crystal; system; theory; remark; ΔG_rxn (25 °C, each gas at 1 bar) [eV]; ΔG_rxn (400 °C, each gas at 1 bar) [eV]; ΔG_rxn (900 °C, each gas at 1 bar) [eV]
Si44N62H26 model of a-SiN:H with 20% hydrogen content; reaction Si-N + CH3OH → Si-OCH3 + H-N of one molecule with one Si-N bond, at one 1.79 Å bond picked for a low transition state and for a low product, with the attacked Si bonded to 1 H and 3 N, and the leaving N to 1 H and 2 Si at angles of 109° and 136° to the bond; r2SCAN+rVV10; "this method missed its lab check on reaction energies; the glass is a bond-switching model; the molecule falls apart with next to no barrier; includes a lasting rearrangement of the glass"; -0.66; 0.03; 0.91